amorphous form of InGaZnO₄, Ga atom (bonded to 4 O; 3.55 Å from the defect) at an O vacancy holding one H (charge +1; as H on metal; the missing O was bonded to 1 Ga and 3 Zn; nearest metals Zn at 1.8 Å, Zn at 1.9 Å, Zn at 2.6 Å, Ga at 3.0 Å and In at 3.4 Å) by HSE06 on r²SCAN geometries (remark: such values missed their lab check; a learned potential made the glass) => ⁷¹Ga quadrupolar coupling constant C_Q 19.5 MHz